Relaxed structures from a DFT study of Mg on W's site at the 1/2⟨111⟩ edge dislocation in W (Im-3m)

They can include metastable forms and reference structures, such as a clean host or a free molecule. Learned potentials proposed many of the starting structures, and made any amorphous part.

The defect in the dipole's cell (MgW608), relaxed in PBEsol with the first 431 atoms held:
609
Lattice="39.8148 0 0 0.4843 31.2347 -2.5757 0 0 7.7272" pbc="T T T"
W 19.298 15.622 -1.289
W 0.711 15.689 -1.291
W 3.355 15.82 -1.294
W 16.659 15.759 -1.286
W 6.01 15.929 -1.294
W 14.012 15.882 -1.284
W 8.679 15.984 -1.291
W 11.351 15.967 -1.287
W 0.592 20.234 -1.29
W 3.272 20.339 -1.292
W 16.762 20.297 -1.286
W 5.967 20.417 -1.292
W 11.377 20.444 -1.288
W 14.076 20.389 -1.286
W 8.672 20.455 -1.29
W 0.388 24.712 -1.285
W 3.152 24.807 -1.289
W 16.925 24.777 -1.291
W 5.909 24.88 -1.291
W 8.663 24.918 -1.29
W 11.415 24.911 -1.289
W 14.168 24.861 -1.289
W 40.011 29.091 -1.287
W 3.028 29.21 -1.289
W 17.08 29.177 -1.29
W 5.849 29.31 -1.29
W 14.257 29.289 -1.29
W 8.653 29.368 -1.291
W 11.45 29.361 -1.29
W 5.374 9.097 -0.057
W 7.901 9.272 -0.063
W 0.574 0.068 -0.001
W 17.627 0.074 -0.002
W 3.426 0.197 -0.001
W 14.772 0.211 -0.003
W 6.273 0.311 -0.003
W 11.928 0.324 0
W 9.102 0.365 -0.002
W 26.237 4.12 -0.001
W 29.012 4.095 0
W 31.789 4.123 0.001
W 23.455 4.192 0
W 34.573 4.195 0
W 20.657 4.295 0.002
W 37.372 4.295 -0.003
W 0.37 4.408 -0.006
W 17.84 4.415 0.005
W 3.21 4.536 -0.01
W 14.991 4.553 0.006
W 6.105 4.687 -0.01
W 12.079 4.715 -0.001
W 9.093 4.819 0
W 23.569 8.638 -0.002
W 26.292 8.576 -0.002
W 29.019 8.553 -0.001
W 31.748 8.574 0.001
W 34.474 8.634 0.002
W 20.855 8.729 0.001
W 37.193 8.722 -0.002
W 18.154 8.838 0.008
W 39.901 8.827 -0.008
W 2.76 8.949 -0.023
W 15.489 8.968 0.026
W 10.375 9.293 0.041
W 29.024 13.022 -0.001
W 31.713 13.048 0.002
W 23.664 13.137 -0.005
W 26.338 13.055 -0.004
W 34.39 13.124 0.003
W 37.052 13.234 0.002
W 21.007 13.252 -0.003
W 18.364 13.384 -0.001
W 39.701 13.363 0
W 2.523 13.502 -0.004
W 15.731 13.528 0.002
W 5.157 13.643 -0.005
W 7.801 13.742 -0.004
W 13.098 13.666 0.002
W 10.452 13.753 0
W 18.472 17.949 0.001
W 39.592 17.923 -0.003
W 2.43 18.047 -0.005
W 5.097 18.148 -0.005
W 15.82 18.071 0.002
W 7.779 18.21 -0.003
W 10.468 18.217 0
W 13.151 18.166 0.002
W 39.41 22.452 0.003
W 2.308 22.552 -0.002
W 5.031 22.632 -0.004
W 15.933 22.578 -0.001
W 7.758 22.681 -0.003
W 10.486 22.687 -0.001
W 13.212 22.651 0
W 39.164 26.873 0.003
W 2.158 26.983 0
W 16.072 27.02 -0.002
W 4.952 27.076 -0.002
W 7.733 27.134 -0.003
W 10.508 27.145 -0.002
W 13.285 27.104 -0.001
W 38.972 31.217 -0.001
W 12.895 9.13 0.063
W 7.845 6.914 1.249
W 36.509 2.071 1.286
W 19.623 2.152 1.289
W 39.346 2.193 1.285
W 2.385 2.325 1.284
W 16.77 2.29 1.288
W 13.895 2.44 1.286
W 5.261 2.468 1.286
W 8.141 2.579 1.282
W 11.014 2.568 1.288
W 28.098 6.325 1.287
W 30.85 6.332 1.288
W 22.591 6.436 1.289
W 25.346 6.362 1.287
W 33.605 6.383 1.288
W 19.829 6.534 1.292
W 36.365 6.465 1.286
W 17.058 6.646 1.3
W 39.13 6.564 1.281
W 2.091 6.674 1.271
W 4.908 6.789 1.259
W 14.248 6.765 1.31
W 11.331 6.902 1.325
W 25.418 10.831 1.284
W 28.12 10.79 1.286
W 30.826 10.796 1.288
W 33.528 10.847 1.29
W 22.728 10.913 1.284
W 36.219 10.936 1.29
W 20.054 11.022 1.287
W 38.894 11.047 1.287
W 17.401 11.149 1.293
W 1.731 11.175 1.279
W 4.355 11.326 1.27
W 14.775 11.3 1.302
W 6.958 11.479 1.267
W 9.565 11.543 1.288
W 12.173 11.461 1.306
W 36.124 15.464 1.291
W 20.178 15.576 1.285
W 38.766 15.598 1.287
W 1.592 15.734 1.284
W 17.539 15.714 1.289
W 14.896 15.844 1.292
W 4.239 15.86 1.281
W 12.24 15.945 1.29
W 6.899 15.955 1.283
W 9.57 15.986 1.287
W 38.631 20.154 1.289
W 1.483 20.271 1.284
W 17.653 20.261 1.288
W 4.169 20.369 1.283
W 6.868 20.435 1.285
W 12.278 20.431 1.289
W 14.973 20.361 1.29
W 9.574 20.457 1.287
W 1.309 24.746 1.289
W 4.072 24.835 1.286
W 15.086 24.836 1.286
W 6.828 24.898 1.285
W 9.58 24.921 1.286
W 12.332 24.899 1.287
W 1.141 29.131 1.288
W 18.025 29.135 1.285
W 3.97 29.246 1.286
W 6.786 29.336 1.285
W 12.383 29.343 1.285
W 15.196 29.255 1.286
W 9.586 29.374 1.285
W 3.644 8.994 2.544
W 6.228 9.16 2.504
W 8.746 9.3 2.54
W 18.579 0.028 2.575
W 1.525 0.112 2.575
W 4.377 0.238 2.574
W 15.724 0.166 2.573
W 7.218 0.338 2.571
W 12.874 0.291 2.574
W 10.042 0.362 2.574
W 27.163 4.106 2.575
W 29.937 4.099 2.576
W 32.716 4.143 2.576
W 24.384 4.164 2.575
W 35.505 4.226 2.575
W 21.591 4.258 2.577
W 38.308 4.331 2.572
W 1.313 4.449 2.568
W 18.781 4.373 2.579
W 15.946 4.505 2.583
W 4.167 4.583 2.566
W 7.089 4.737 2.574
W 13.058 4.661 2.581
W 10.076 4.81 2.566
W 24.476 8.614 2.573
W 27.2 8.563 2.574
W 29.928 8.555 2.576
W 32.656 8.59 2.577
W 21.758 8.696 2.575
W 35.381 8.661 2.577
W 19.052 8.8 2.581
W 38.098 8.755 2.572
W 0.982 8.865 2.564
W 16.375 8.921 2.593
W 13.754 9.07 2.625
W 11.222 9.255 2.642
W 27.232 13.038 2.573
W 29.921 13.024 2.576
W 24.554 13.105 2.571
W 32.607 13.068 2.578
W 21.891 13.211 2.572
W 35.28 13.158 2.579
W 19.244 13.339 2.574
W 37.936 13.276 2.577
W 0.766 13.408 2.574
W 16.608 13.479 2.577
W 3.401 13.55 2.571
W 13.976 13.623 2.578
W 6.037 13.683 2.571
W 11.336 13.732 2.577
W 8.685 13.758 2.573
W 37.831 17.834 2.575
W 19.353 17.905 2.576
W 0.66 17.966 2.572
W 16.705 18.033 2.577
W 3.317 18.084 2.57
W 14.043 18.138 2.578
W 5.99 18.174 2.571
W 8.675 18.219 2.573
W 11.364 18.205 2.576
W 0.498 22.487 2.577
W 16.838 22.548 2.574
W 3.215 22.581 2.572
W 14.12 22.63 2.576
W 5.939 22.653 2.572
W 8.667 22.688 2.573
W 11.395 22.68 2.575
W 40.102 26.911 2.577
W 3.09 27.016 2.574
W 17.005 26.986 2.572
W 5.88 27.1 2.573
W 8.658 27.144 2.573
W 11.433 27.137 2.574
W 14.212 27.08 2.574
W 37.07 31.13 2.574
W 20.015 31.216 2.575
W 3.022 6.712 3.841
W 5.87 6.835 3.829
W 5.223 11.382 3.842
W 7.826 11.514 3.846
W 34.625 1.996 3.863
W 20.57 2.109 3.864
W 37.454 2.111 3.861
W 0.48 2.236 3.86
W 17.724 2.243 3.864
W 3.342 2.372 3.86
W 14.856 2.39 3.862
W 6.223 2.512 3.862
W 11.973 2.532 3.86
W 9.099 2.584 3.859
W 26.263 6.345 3.862
W 29.015 6.322 3.863
W 31.768 6.345 3.864
W 23.51 6.408 3.863
W 34.524 6.407 3.863
W 20.75 6.499 3.866
W 37.286 6.497 3.86
W 0.238 6.599 3.854
W 17.984 6.607 3.872
W 15.193 6.724 3.884
W 8.96 6.919 3.85
W 12.319 6.864 3.899
W 26.318 10.813 3.861
W 29.022 10.786 3.862
W 31.728 10.808 3.864
W 23.624 10.882 3.859
W 34.427 10.874 3.866
W 20.943 10.983 3.861
W 37.113 10.971 3.865
W 18.283 11.105 3.866
W 39.78 11.088 3.86
W 2.609 11.222 3.852
W 15.648 11.246 3.874
W 13.041 11.413 3.883
W 10.437 11.53 3.874
W 21.058 15.53 3.86
W 37.005 15.508 3.865
W 39.646 15.643 3.862
W 18.419 15.668 3.863
W 2.473 15.778 3.858
W 15.778 15.802 3.867
W 5.124 15.897 3.857
W 13.127 15.916 3.867
W 7.788 15.974 3.86
W 10.46 15.981 3.864
W 39.518 20.195 3.863
W 2.377 20.306 3.859
W 15.868 20.331 3.865
W 5.068 20.395 3.859
W 7.77 20.447 3.861
W 13.178 20.412 3.865
W 10.476 20.453 3.863
W 2.231 24.778 3.863
W 16.005 24.808 3.861
W 4.99 24.859 3.861
W 7.746 24.911 3.861
W 10.498 24.919 3.862
W 13.25 24.882 3.862
W 39.063 29.049 3.864
W 2.086 29.171 3.863
W 16.137 29.217 3.861
W 4.91 29.28 3.861
W 13.319 29.319 3.861
W 7.72 29.356 3.861
W 10.518 29.371 3.861
W 16.676 0.12 5.149
W 5.325 0.277 5.149
W 13.822 0.253 5.149
W 8.161 0.356 5.148
W 36.438 4.259 5.149
W 39.246 4.369 5.146
W 2.259 4.491 5.142
W 5.133 4.634 5.141
W 11.078 4.768 5.137
W 25.384 8.593 5.149
W 39.001 8.79 5.146
W 1.873 8.905 5.135
W 4.513 9.043 5.108
W 7.064 9.223 5.073
W 28.128 13.027 5.149
W 25.445 13.078 5.147
W 22.777 13.173 5.147
W 20.125 13.295 5.148
W 1.645 13.455 5.149
W 4.278 13.598 5.146
W 6.918 13.717 5.147
W 38.711 17.879 5.149
W 1.544 18.008 5.147
W 4.206 18.118 5.146
W 6.884 18.195 5.147
W 4.122 22.608 5.147
W 6.848 22.669 5.148
W 6.806 27.119 5.148
W 9.583 27.148 5.149
W 15.141 27.052 5.149
W 39.438 0.025 5.15
W 2.475 0.155 5.151
W 10.984 0.347 5.151
W 25.311 4.14 5.151
W 28.088 4.098 5.151
W 30.863 4.108 5.152
W 22.524 4.224 5.152
W 33.644 4.167 5.151
W 19.72 4.334 5.154
W 16.896 4.459 5.158
W 14.028 4.606 5.156
W 8.095 4.783 5.159
W 28.11 8.556 5.15
W 30.838 8.562 5.152
W 33.565 8.611 5.153
W 22.663 8.666 5.15
W 36.287 8.69 5.151
W 19.952 8.763 5.154
W 17.263 8.878 5.163
W 14.616 9.017 5.187
W 12.057 9.2 5.225
W 9.556 9.3 5.156
W 30.817 13.033 5.152
W 33.499 13.094 5.154
W 36.167 13.195 5.154
W 38.819 13.319 5.152
W 17.486 13.431 5.151
W 14.854 13.577 5.154
W 12.218 13.703 5.154
W 9.568 13.762 5.15
W 17.589 17.992 5.153
W 14.932 18.106 5.154
W 9.572 18.221 5.15
W 12.259 18.189 5.153
W 1.403 22.52 5.151
W 15.027 22.606 5.151
W 9.577 22.69 5.15
W 12.304 22.668 5.151
W 1.223 26.947 5.152
W 4.022 27.047 5.15
W 12.358 27.123 5.15
W 38.021 31.173 5.15
W 35.567 2.032 6.438
W 21.515 2.067 6.44
W 18.675 2.197 6.44
W 38.399 2.151 6.436
W 1.431 2.28 6.436
W 15.814 2.339 6.439
W 4.301 2.42 6.437
W 12.933 2.49 6.436
W 7.182 2.55 6.436
W 10.057 2.582 6.439
W 27.181 6.332 6.438
W 29.933 6.325 6.439
W 24.428 6.383 6.439
W 32.686 6.362 6.44
W 35.444 6.435 6.438
W 21.671 6.467 6.441
W 38.208 6.53 6.435
W 1.163 6.636 6.426
W 18.907 6.569 6.446
W 3.961 6.749 6.413
W 6.849 6.882 6.393
W 27.219 10.799 6.437
W 29.924 10.788 6.439
W 32.629 10.825 6.441
W 21.835 10.947 6.436
W 24.52 10.855 6.435
W 35.324 10.903 6.442
W 38.005 11.008 6.439
W 0.849 11.131 6.433
W 19.167 11.063 6.44
W 16.523 11.196 6.447
W 3.483 11.273 6.424
W 6.089 11.435 6.417
W 8.694 11.537 6.429
W 35.241 15.422 6.443
W 21.938 15.485 6.435
W 37.886 15.553 6.44
W 16.128 6.685 6.456
W 13.293 6.811 6.466
W 10.273 6.922 6.451
W 13.906 11.357 6.457
W 11.304 11.501 6.455
W 27.278 19.731 -1.308
W 29.895 19.707 -1.273
W 32.498 19.817 -1.267
W 24.677 19.873 -1.31
W 22.065 20.041 -1.3
W 35.108 19.973 -1.275
W 37.745 20.111 -1.284
W 19.425 20.18 -1.291
Mg 28.516 24.324 -1.275
W 25.277 24.415 -1.318
W 34.65 24.495 -1.262
W 22.468 24.557 -1.307
W 37.439 24.604 -1.278
W 19.686 24.675 -1.296
W 25.662 28.749 -1.297
W 28.549 28.661 -1.287
W 31.437 28.708 -1.276
W 34.31 28.835 -1.283
W 22.785 28.901 -1.291
W 19.922 29.046 -1.29
W 37.171 28.966 -1.285
W 31.82 24.371 -1.246
W 26.514 22.032 -0.073
W 26.376 17.532 -0.004
W 29.026 17.478 -0.001
W 31.678 17.529 0.003
W 34.316 17.648 0.004
W 23.739 17.661 -0.005
W 21.108 17.809 -0.002
W 36.95 17.788 0.001
W 29.013 21.923 0.006
W 23.961 22.213 -0.037
W 34.074 22.202 0.037
W 36.721 22.336 0.013
W 21.325 22.363 -0.014
W 18.641 22.481 -0.005
W 27.505 26.519 0.044
W 30.539 26.462 -0.002
W 24.566 26.631 -0.01
W 33.493 26.626 0.015
W 21.701 26.783 -0.008
W 36.347 26.755 0.009
W 18.875 26.911 -0.004
W 27.614 30.889 -0.002
W 30.438 30.888 0.003
W 24.779 30.983 0.001
W 33.278 30.973 0.001
W 21.922 31.122 0.001
W 36.125 31.091 -0.001
W 31.509 22.045 0.069
W 26.273 24.379 1.243
W 25.277 1.922 1.288
W 28.077 1.871 1.289
W 30.875 1.889 1.289
W 22.461 2.024 1.288
W 33.685 1.965 1.289
W 25.469 15.325 1.281
W 28.136 15.261 1.286
W 30.809 15.27 1.291
W 33.472 15.348 1.293
W 22.817 15.439 1.282
W 28.154 19.702 1.278
W 30.763 19.733 1.304
W 25.547 19.821 1.264
W 33.365 19.872 1.308
W 22.94 19.99 1.274
W 35.985 20.021 1.298
W 20.309 20.137 1.282
W 32.767 24.419 1.327
W 23.399 24.515 1.27
W 35.587 24.53 1.307
W 20.61 24.637 1.275
W 38.361 24.641 1.296
W 17.845 24.745 1.284
W 26.629 28.695 1.285
W 29.516 28.654 1.3
W 32.386 28.741 1.291
W 23.743 28.849 1.285
W 35.267 28.879 1.292
W 20.873 29 1.285
W 38.119 29.008 1.29
W 29.833 24.27 1.374
W 27.35 21.965 2.499
W 24.825 22.163 2.526
W 27.257 17.504 2.572
W 29.91 17.485 2.577
W 24.615 17.613 2.57
W 32.558 17.565 2.579
W 35.194 17.696 2.579
W 21.985 17.761 2.572
W 29.833 21.931 2.636
W 32.35 22.101 2.633
W 22.211 22.318 2.556
W 34.949 22.251 2.602
W 19.54 22.443 2.568
W 37.613 22.375 2.586
W 28.544 26.395 2.578
W 31.557 26.523 2.581
W 25.537 26.568 2.575
W 22.65 26.737 2.568
W 34.451 26.671 2.588
W 37.29 26.794 2.583
W 19.815 26.87 2.57
W 28.555 30.871 2.577
W 31.385 30.915 2.577
W 25.722 30.951 2.576
W 34.225 31.01 2.575
W 22.874 31.074 2.577
W 26.41 19.771 3.843
W 23.81 19.934 3.844
W 27.245 24.29 3.786
W 24.34 24.471 3.834
W 26.213 1.899 3.864
W 29.008 1.869 3.864
W 31.809 1.909 3.865
W 23.4 1.988 3.863
W 26.356 15.295 3.858
W 29.026 15.256 3.863
W 31.697 15.291 3.868
W 23.699 15.397 3.856
W 34.357 15.384 3.868
W 29.019 19.694 3.868
W 31.629 19.771 3.885
W 34.234 19.924 3.879
W 21.187 20.091 3.855
W 36.863 20.067 3.87
W 18.54 20.221 3.863
W 30.815 24.345 3.92
W 33.714 24.457 3.889
W 21.534 24.596 3.85
W 36.514 24.568 3.88
W 18.766 24.711 3.857
W 39.283 24.676 3.868
W 27.584 28.668 3.855
W 30.469 28.664 3.87
W 24.711 28.792 3.862
W 33.352 28.789 3.868
W 36.219 28.923 3.867
W 21.826 28.952 3.861
W 18.973 29.091 3.861
W 28.141 17.485 5.15
W 25.494 17.568 5.146
W 22.861 17.71 5.147
W 28.176 21.934 5.12
W 25.672 22.102 5.086
W 23.091 22.267 5.122
W 20.433 22.406 5.142
W 17.74 22.515 5.148
W 29.58 26.495 5.115
W 23.605 26.688 5.141
W 20.756 26.827 5.145
W 17.939 26.95 5.148
W 26.671 30.913 5.15
W 30.794 17.502 5.153
W 33.437 17.605 5.155
W 36.071 17.741 5.153
W 20.23 17.857 5.151
W 30.669 21.983 5.217
W 33.209 22.151 5.197
W 35.831 22.295 5.17
W 38.51 22.413 5.158
W 26.55 26.493 5.158
W 32.53 26.577 5.167
W 35.401 26.713 5.163
W 38.23 26.834 5.157
W 29.496 30.875 5.155
W 32.326 30.936 5.152
W 23.824 31.029 5.152
W 35.175 31.051 5.151
W 20.969 31.168 5.152
W 27.147 1.88 6.44
W 29.941 1.877 6.44
W 32.748 1.936 6.441
W 24.341 1.951 6.439
W 27.245 15.273 6.435
W 29.918 15.258 6.441
W 32.586 15.316 6.444
W 24.583 15.358 6.433
